DFT results

Within PBEsol, a PtTa<sub>2</sub>(101) slab (#139) (slab thickness = 13.7 Å) is found to have a surface formation energy of 2.83 J m⁻².